{"compound": "CMo2P2Sr2", "space_group": "C2/m, no. 12", "method": "LDA", "calculated band gap [eV]": 0.00}
{"compound": "LiO6Pb2Ti", "space_group": "R3, no. 146", "method": "HSE", "calculated band gap [eV]": 0.00}